Calculated properties

| Crystal | System | Method | Remark | Result |
|---|---|---|---|---|
| P solute at the Σ3 (112)[1-10] STGB in fcc Cu | substituting for Cu on the boundary plane, one solute atom per 0.63 nm² | DFT (r2SCAN) | this method missed its lab check | ΔE_seg (bulk Cu substitutional reference, negative = exothermic segregation) -0.23 eV |
| Mg at the Cu(111)/TaN(0001) coincidence interface with Ta-terminated WC-type TaN | one solute atom per 0.66 nm², with TaN strained -0.6% and -0.6% to fit a 4:3 surface-cell match at 30° rotation | RPBE | not checked against measurements; an idealized interface, with no sites tried inside the TaN | segregation energy at the most stable site, relative to a substitutional site in bulk Cu (negative = favorable segregation) -0.08 eV |
| interfacial Ag in the Cu(111)/Ti-TiN(111) coincidence interface (Ti-terminated TiN) | solute on an Cu site 1.1 Å from the interface, one per 0.66 nm², 4:3 cell match, 30° rotation, TiN strain -2.4% and -2.4% | DFT (r2SCAN) | not checked against measurements; an idealized interface, with no sites tried inside the TiN | ΔE_seg (bulk Cu substitutional reference, negative = exothermic segregation) 0.06 eV |